DFT results

formula; symmetry; method; DOS within ~0.2 eV of EF [states/eV per atom]; Fermi velocity averaged over the Fermi surface [10⁵ m/s]
beta-zirconium monosilicide; Cmcm; PBE+SOC; 0.271; 4.699